ωB97M-V/SMD//B3LYP-D4 gives the first transition state in the aqueous cleavage of the Si-Si bond of Si(BH3⁻)(SiH3)(OH)-SiH3 (a cluster model of silicon with boron) by water (3 further explicit waters, in pure water, direct path with no adduct; at this point: Si-O forms and Si-Si breaks) a bond order (Wiberg) of the Si–Si linkage to the departing fragment of 0.19, an IAO charge on the central Si atom of 1.06 e, an IAO charge q(Si) of the leaving atom of -0.26 e and a Wiberg bond order (WBO) of the forming silicon–oxygen bond of 0.52.

ωB97M-V/SMD//B3LYP-D4 with no outer waters and a literature proton hydration energy predicts that the deprotonation of [Al(HSO₄)(H₂O)₅]²⁺ in water to give [Al(SO₄)(H₂O)₅]⁺ and H⁺ (ligand, in any protonation state: sulfate) (remark: this method missed its lab check; the method's mean absolute error on like measurements is 4.1 log units) has an ionisation constant pKa at 25 °C of -10.1 and a standard-state reaction Gibbs free energy (25 °C) of -57.6 kJ/mol.

transition-state theory on optB88-vdW//r2SCAN+rVV10 gives the reaction [C4H7O]* + Hf(MeCp)2Me(OMe) → Me* + [C4H7O]Hf(MeCp)2(OMe)* (Hf(MeCp)2Me(OMe) = methoxo(methyl)bis(methylcyclopentadienyl)hafnium) at a full inhibitor layer of butanal (bound by butanal → C4H7O* + ½ H2; 3.8 per nm²), less one molecule per cell, on Ru (0001), bare (cell footprint 1.57 nm², gas pressure set to 10 Pa) (remark: not checked against measurements; an unconfirmed saddle; with estimated vibrations) an Arrhenius activation energy of the surface reaction starting from the adsorbed state at 250 °C of 0.58 eV, a log10 of the rate constant from the adsorbed state in s⁻¹ at 250 °C of 4.9, a log10 of the backward rate constant (s⁻¹) at 250 °C of 1.6 and a log10 of the gross forward rate per site in s⁻¹ at 250 °C, not corrected for the reverse reaction of 1.4.

ωB97M-V/SMD//B3LYP-D4 with 12 explicit outer waters plus a DLPNO-CCSD(T) correction found without them predicts that [Ru(NH₃)(H₂O)₅]²⁺(aq) + NH₃(aq) ⇌ [Ru(NH₃)₂(H₂O)₄]²⁺(aq) + H₂O (remark: the same calculation in ωB97M-V/SMD missed its lab check; the method's mean absolute error on like measurements is 2.3 log units) has a common logarithm of the equilibrium binding constant at 25 °C of 9.1.